crystal & symmetry & functional & result \\
\hline
intermetallic Sr$_2$Sn & Pnma & r2SCAN & calculated band gap E$_g$ 0.52 eV \\
W2O5 & Cmmm & r²SCAN, harmonic & minimum optical phonon frequency at q = 0 (r2SCAN, imaginary given as negative) 78 cm^-1; r2SCAN maximum zone-center phonon frequency without the nonanalytic correction 732 cm^-1; r2SCAN minimum phonon frequency ω$_{min}$ over cell-doubling modes (< 0 if imaginary) 34 cm^-1; frequency of the leading phonon instability in r²SCAN (negative, 0 if no mode is unstable) 0 cm^-1; maximum phonon energy ħω_max (r²SCAN) 889 cm^-1; ⟨ω$_{ph}$⟩ (r2SCAN) 391 cm^-1 \\
zinc beryllium telluride (ZnBeTe$_2$) & P$\bar{4}$m2 & HSE06 & calculated band gap E$_g$ 2.54 eV \\
intermetallic Fe$_5$Co$_{24}$(211) slab & I$\bar{4}$3m & r2SCAN & surface energy γ 2.56 J/m2 \\
ScAsSe & P4/nmm & G0W0@HSE06 with spin-orbit coupling & classification margin from one-shot GW 1.52 eV \\
K3AsSe3 & P213 & HSE06 & calculated smallest direct band-gap energy E$_g$,dir 3.00 eV \\
NdCo2Ga5 & Immm & r2SCAN & incompressibility 101 GPa \\
intermetallic MnFe$_6$Al$_3$(10$\bar{2}$) slab & P2$_1$/m & r2SCAN & surface energy γ 1.82 J/m2 \\